Simulation summary

vapor-phase conversion of NbBr5 and SiH2Cl2 into NbBr4Cl and SiH2BrCl by exchange of ligands by ωB97X-D3(BJ) => Nb-Cl distance (new bond, first product) 2.30 Å, MBO of the newly formed Nb–Cl bond in product 1 1.14, net atomic charge of Nb in the first product by Hirshfeld partitioning 0.63 e, new Si–Br bond length in the second product 2.20 Å, MBO of the newly formed Si–Br bond in product 2 1.18, Hirshfeld atomic charge of Si in the second reaction product 0.33 e
gas-phase reaction between NbCl5 and SiF2 yielding the insertion product Nb(SiClF2)Cl4 by ωB97X-D3(BJ) => distance between the Nb and Cl atoms of the reacting bond in the first reactant 2.30 Å, Nb-Cl Mayer BO (reacting bond, reactant 1) 1.13, q_Hirshfeld(Nb) in the first reactant 0.74 e
transition structure for formation of NbHCl4 and Al(CH3)2Cl via gas-phase ligand exchange of NbCl5 with AlH(CH3)2, reaction step 2 of 2 on the singlet potential energy surface by ωB97X-D3(BJ) => scissile Nb–Cl bond distance 2.65 Å, Nb–Cl Mayer BO (bond cleaved in the reaction) 0.51, scissile Al–H bond distance 1.96 Å, Al–H Mayer BO (bond cleaved in the reaction) 0.16, d(Nb–H) for the bond formed by the reaction 1.74 Å, Mayer bond index of the Nb-H bond that the reaction creates 0.76